{"compound": "Al2PNbO8", "space_group": "Cmmm", "method": "r2SCAN+D3(BJ)", "directional harmonic mean hole mass ⟨1/mh*⟩⁻¹ [mₑ]": 1.850}
{"compound": "trigonal Nb₃RuN₄", "space_group": "#164", "method": "HSE06 hybrid DFT", "atomic volume [Å^3/atom]": 10.4}
{"compound": "monoclinic Cd₃Zn₂Se₄Te", "space_group": "#8", "method": "PET-MAD-S 1.6 (machine-learned potential)", "atomic volume [Å^3/atom]": 27.4}
{"compound": "trigonal Sn₂Te₃", "space_group": "#164", "method": "optB88-vdW", "density of states within about 0.2 eV of the Fermi energy [states/eV per atom]": 0.469}
{"compound": "CaSn2Se3", "space_group": "Immm", "system": "+2.25% shear strain between [001] and [010]", "method": "DFT (PBEsol)", "E_strained − E_unstrained [meV atom⁻¹]": 0.706, "shear stress σs [GPa]": 0.381}
{"compound": "tetragonal TaPd₃", "space_group": "#139", "system": "same cell size and shape as TaNi₃", "method": "r2SCAN meta-GGA", "resistivity ρ at 300 K [μΩ-cm]": 4.7}
{"compound": "tetragonal AuAlSiSe₄", "space_group": "#82", "method": "DFT (PBEsol)", "remark": "without LO-TO splitting", "highest phonon wavenumber at q = 0 (without LO–TO splitting) [cm⁻¹]": 416}
{"compound": "orthorhombic YRuAl₂", "space_group": "#63", "method": "PET-OMat-S (machine-learned potential)", "E_f [eV per atom]": -0.58}